First-principles data

Q: What does HSE06 give for rhombohedral lithium tantalum niobium oxide (Li2TaNbO6) (space group R3)?
A: The formation energy is -2.73 eV/atom.

Q: What does r²SCAN give for orthorhombic titanium ruthenium oxide (TiRu3O8) (space group Immm)?
A: The formation energy is -1.68 eV/atom.